First-principles data

Calculations on interstitial W (Wᵢ) in monoclinic ordered Sc₀.₁₂₅Al₀.₈₇₅N (Cm) (an ordered alloy) with r2SCAN with HSE06 band edges (remark: a lower state may be missing; such peaks were too low in GaN) yield an emission peak if radiative (hole capture at charge +1) of 2.38 eV.
Calculations on a Zn atom (bonded to 5 O; to 4 O without the defect; 4.00 Å from the defect) at an O vacancy holding one H (charge -1; as H on metal; the missing O was bonded to 2 In and 2 Ga; nearest metals In at 2.0 Å, In at 2.3 Å, Ga at 2.3 Å, Ga at 2.3 Å and In at 2.9 Å) in amorphous In-Ga-Zn-O (In:Ga:Zn = 3:2:1) with HSE06 on r2SCAN geometries (remark: such values missed their lab check; a learned potential made the glass; it may ionize in a larger cell; metals trap two of the electrons, and in HSE06 such forms are almost never as stable as charge +1) yield a quadrupole coupling C_Q of ⁶⁷Zn of 21.5 MHz.
With ωB97X-D3(BJ), we obtain for gaseous W(vinyl)F5⁻ (doublet, anion of: pentafluoro(vinyl)tungsten) a largest F-W-F angle of 175 degrees.
Calculations on Si₃Ge:Ga (P-4m2, 4.17% of Si sites, [Ga] = 1.5×10²¹ cm⁻³) (ordered alloy, periodic array of neutral dopants, site beside 2 Si and 2 Ge, at the undoped r2SCAN lattice, site symmetry mm2, no spin-orbit coupling) with LAK on r2SCAN geometries (remark: not checked against measurements; another form is close in energy, and other methods may prefer it) yield a dopant scattering potential for holes (rms matrix element times cell volume, between states 0.81 Å⁻¹ apart and 0.34 eV from the band edge) of 120 eV Å³.
Calculations on copper at the Σ5 [001](210) symmetrical tilt grain boundary in fcc iridium (1.21 solute atoms per nm²) with DFT-r2SCAN (remark: this method missed its lab check) yield a segregation energy from its most stable site in bulk Ir (negative if bound) (most stable site) of -0.21 eV.
Calculations on cerium-doped ZrO₂, antipolar orthorhombic phase (Pbca), dopant concentration 6.25% of cation sites (clamped to the polar phase's (001) plane at -3% biaxial strain, in its own lowest orientation, one quasi-random Zr30Ce2O64 cell) with DFT-PBEsol (remark: not checked against measurements) yield an energy relative to the polar Pca21 film of -76.6 meV per formula unit.
Calculations on interstitial H diffusion in tetragonal TiAl₃ (I4/mmm) (no tunneling, in the fastest direction, within the (001) plane, under 1 bar of H2, as if the solution stayed dilute and no compound formed) with PBEsol + harmonic transition-state theory on rescaled r2SCAN geometries and vibrations (remark: not checked against measurements) yield a log10 of the permeability in atoms/(m s) (100 °C) of 13.2, a log10 of the permeability in atoms/(m s) (400 °C) of 15.9 and a log10 of the permeability in atoms/(m s) (800 °C) of 17.2.
Calculations on Ti on Hf's site in HfZrO4 (P-1) (an ordered alloy) with DFT-HSE06 (remark: less sure for a partly filled d or f shell; the host's gap may be too narrow; this method missed its lab check) yield a transition level above valence band (0/-1) of 3.74 eV and a transition level below conduction band (0/-1) of 1.71 eV.